First-principles data

Crystal	Space group	Method	Remark	Top optical phonon [cm-1]
trigonal FeCoPd2	P3m1, No. 156	EAM (force field)	without LO-TO splitting	273
tetragonal TiZnPb2	P4/mmm, No. 123	WC	without LO-TO splitting	179
monoclinic Cd2SnHg3Te6	Cm, No. 8	PET-OMAD-S (machine-learned potential)	without LO-TO splitting	125
rhombohedral Zn7S5SeTe	R3m, No. 160	PET-MAD-S 1.6 (machine-learned potential)	without LO-TO splitting	343
tetragonal Nb5MnAu4	P4/mmm, No. 123	DFT-PBEsol	without LO-TO splitting	218
tetragonal RuTi4Al5	P4/mmm, No. 123	hybrid DFT (HSE06)	without LO-TO splitting	373
tetragonal CsRb2IrO4	I-4m2, No. 119	SevenNet-0 (machine-learned potential)	without LO-TO splitting	722
fluorite-type NiSi2	-	DFT-PBEsol	without LO-TO splitting	330
tetragonal Ni5CuIn4	P4/mmm, No. 123	MACE-MPA-0 (machine-learned potential)	without LO-TO splitting	191
monoclinic Y2TaMoCSi2	Cm, No. 8	PET-OMat-S (machine-learned potential)	without LO-TO splitting	743
Ba2InAl	R3m	PET-OMat-S (machine-learned potential)	without LO-TO splitting	263
rhombohedral MnAl2PbO6	R3, No. 146	DFT-PBEsol	not the ground state; without LO-TO splitting	693
orthorhombic In2SnGeGa2S6	Amm2, No. 38	PET-OMat-S (machine-learned potential)	without LO-TO splitting	220
orthorhombic Nb5Pb	Cmmm, No. 65	PET-OMat-S (machine-learned potential)	without LO-TO splitting	227
Ti3Mn8Al	P3m1	MACE-MPA-0 (machine-learned potential)	without LO-TO splitting	284
monoclinic SnHg5S6	P2/m, No. 10	PET-OMat-S (machine-learned potential)	without LO-TO splitting	264